{"compound": "IrAl", "space_group": "#221", "system": "point defect Cu_Ir", "method": "PBEsol", "remark": "not checked against measurements", "defect formation energy relative to the lowest-energy Cu site at the Ir-rich limit where a native defect becomes spontaneous [eV]": 1.00, "defect formation energy relative to the lowest-energy Cu site at the Al-rich limit where a native defect becomes spontaneous [eV]": 0.66, "ΔEf relative to the most stable Cu site (midpoint chemical potentials) [eV]": 0.83}